Calculated properties

* MgHg2S3 (space group #71): MACE-MPA-0 (machine-learned potential) volume per atom 21 A^3/atom
* Sc2Hf2O7 (space group #227): HSE06 hybrid DFT (remark: doubtful) hole effective mass m_h* harmonically averaged over directions 0.786 m0
* ScPt2Zn3 (space group P6/mmm), +1% biaxial strain in the (0001) plane, other dimensions held: N12 computed band gap 0.0 eV
* Sr2InTaO6 (space group #225), at the lattice parameters of Sr2FeTaO6: DFT (PBEsol) (remark: without LO-TO splitting) ω_max(Γ) 981 cm⁻¹
* Mg3HgS3Te (space group #25): DFT-LDA effective mass of electrons 0.17 m0
* Cd6SeTe5 (space group #146): Stillinger-Weber (force field) bulk modulus B_0 44 GPa
* PtSeS (space group P3m1): rVV10 volume per atom 20 A^3/atom
* Ta2NbWRu2 (space group #65): r2SCAN meta-GGA (remark: without LO-TO splitting) ω_max(Γ) 239 cm⁻¹
* MgY2Zn (space group #123): r2SCAN meta-GGA computed band gap 0.0 eV
* Mg2Cd3S4Se (space group #160), +0.75% equibiaxial strain in (10-10): HSE06 hybrid DFT a-axis length 4.120 Å, lattice parameter c 51.09 Å, volumetric mass density 3.905 g/cm3, avg. NN distance r_NN 2.518 Å, shortest S nearest-neighbour distance 2.459 Å, largest S–ligand distance in the first coordination shell 2.561 Å
* Pb2HfSnO6 (space group Imm2): TASK effective mass of electrons 0.44 m0
* HfS2 (space group #166), -1% uniaxial deformation along [0001]: DFT-LDA computed direct band gap 1.703 eV
* NaMg2AlS4 (space group #121), +2.4% equibiaxial strain in (100): r2SCAN+D3(BJ) volume per atom 23 A^3/atom
* BaAlSiN3 (space group #4): HSE06 hybrid DFT computed band gap 4.1 eV
* MgYPdRh (space group #216), at the lattice parameters of MgYPdAu: r2SCAN meta-GGA average v_F 4.854 10⁵ m/s
* HfTaPdSb3 (space group #24): PET-MAD-S 1.6 (machine-learned potential) polycrystalline shear modulus in the Voigt-Reuss-Hill approximation 48.23 GPa, VRH Young's modulus 127.3 GPa, highest Gamma-point phonon wavenumber of the calculated cell 203.2 cm⁻¹, Ta2PdSb3–Hf2PdSb3 mixing energy (P-4m2 endmembers as reference) 5.062 meV per atom, polycrystalline Poisson's ratio ν (Hill average) 0.320, longitudinal wave speed c_L in a polycrystal 4.101 km s⁻¹